Computed values

We ran DFT (PBE) on a (100) slab of P2TaV (Imm2) (d_slab = 4.9 Å) and found that its density of states within about 0.2 eV of the Fermi energy is 1.131 states/eV per atom.

When a (001) slab of rutile-type zirconia (d_slab = 4.8 Å) is calculated with DFT (PBEsol), the surface energy is 2.17 J m-2. Experiment gives ZrO2 (amorphous) a mean surface energy of 0.7 J/m² (surface enthalpy, derived from experimental data).